Computed values

F on S's site beside a vacancy of S in the same plane in free-standing monolayer 2H-WS2
functional: rev-vdW-DF2
remark: not checked against measurements
binding energy for neutral defects (isolated defects minus complex): 0.21 eV

complex of two neighboring O_Se defects, one in each Se plane, in free-standing single-layer 2H-MoSe₂
functional: HSE06
remark: not checked against measurements
binding energy for neutral defects (isolated defects minus complex): 0.23 eV

Cl on N's site beside a vacancy of N in free-standing monolayer h-BN
functional: HSE06
remark: not checked against measurements
binding energy for neutral defects (isolated defects minus complex): 2.14 eV